{"formula": "gas-phase protolysis Ru(CH2CHCH2)2(cod) + HCl → Ru(CH2CHCH2)(cod)Cl + CH3CHCH2", "case": "cod: 1,5-cyclooctadiene", "xc": "r2SCAN-D4//ωB97X-D3(BJ)", "remark": "the same calculation in ωB97M-V missed its lab check on activation energies", "TS enthalpy at 298 K relative to separated reactants (singlet pathway, step 1 of 2) [kJ mol⁻¹]": 45.4}
{"formula": "the gas-phase protolysis PtF5I + HI → PtF4I2 + HF", "xc": "r2SCAN-D4//ωB97X-D3(BJ)", "remark": "the same calculation in ωB97M-V missed its lab check on activation energies; a lower saddle may exist; one step's saddle wasn't found in DFT; strong spin-orbit coupling is left out", "enthalpy of the transition state at 298 K relative to the separated reactants for step 2 of 2 on the triplet pathway [kJ mol⁻¹]": -102.9}
{"formula": "exchange reaction IrCl(CO)3(g) + SiH2Cl2(g) → IrH(CO)3(g) + SiHCl3(g)", "xc": "PBE0-D3(BJ)//ωB97X-D3(BJ)", "remark": "not checked against measurements", "TS enthalpy at 298 K relative to separated reactants (singlet pathway, step 1 of 2) [kJ mol⁻¹]": 8.3}
{"formula": "exchange reaction MoH(O)2Br(g) + AlH3(g) → MoH2(O)2(g) + AlH2Br(g)", "xc": "r2SCAN-D4//ωB97X-D3(BJ)", "remark": "not checked against measurements", "TS enthalpy at 298 K relative to separated reactants (singlet pathway, step 1 of 2) [kJ mol⁻¹]": -97.9}
{"formula": "exchange reaction NbBr5(g) + BCl3(g) → NbBr4Cl(g) + BBrCl2(g)", "xc": "PW6B95-D3(BJ)//ωB97X-D3(BJ)", "remark": "not checked against measurements", "TS enthalpy at 298 K relative to separated reactants (singlet pathway, step 1 of 2) [kJ mol⁻¹]": 1.6}
{"formula": "gas-phase ligand exchange Pt(acac)2 + SiH(CH3)3 → PtH(acac) + Si(CH3)3(OC(CH3)(CHC(CH3)(O)))", "case": "acac: acetylacetonate", "xc": "ωB97M-V//ωB97X-D3(BJ)", "remark": "not checked against measurements", "TS enthalpy at 298 K relative to separated reactants (singlet pathway, step 1 of 2) [kJ mol⁻¹]": 99.4}
{"formula": "gas-phase ligand exchange Sc(Me-amd)Cp2 + SiH2Cl2 → ScCp2Cl + SiH2ClN(C(CH3)(NCH3))(CH3)", "case": "Me-amd: N,N'-dimethylacetamidinate", "xc": "PW6B95-D3(BJ)//ωB97X-D3(BJ)", "remark": "not checked against measurements", "TS enthalpy at 298 K relative to separated reactants (singlet pathway, step 2 of 2) [kJ mol⁻¹]": 2.6}
{"formula": "oxidative addition Ru(C6H6)(g) + CH4(g) → RuH(C6H6)(CH3)(g)", "xc": "PBE0-D3(BJ)//ωB97X-D3(BJ) (ωB97X-V for some structures)", "remark": "the same calculation in ωB97M-V missed its lab check on activation energies; spin-contaminated; a lower saddle may exist; a far lower saddle may exist", "TS enthalpy at 298 K relative to separated reactants (singlet pathway, step 1 of 2) [kJ mol⁻¹]": 6.9}